| Compound | Case | Theory | Remark | E_seg relative to a substitutional site in bulk Rh (negative if bound) [eV] |
|---|---|---|---|---|
| Cr solute at the Σ3 (112)[1-10] STGB in fcc Rh | substitutional at the most open Rh site, one solute per 0.71 nm² | DFT (r2SCAN) | this method missed its lab check | 0.17 |